Computed values

r²SCAN run on Cd5S3Se2 (Immm) finished: cell volume per atom = 21 Å3/atom
optB88-vdW run on GaNbZn (P4/nmm), (100) surface, 3.7 Å thick film (remark: doubtful) finished: E_vac − EF = 4.0 eV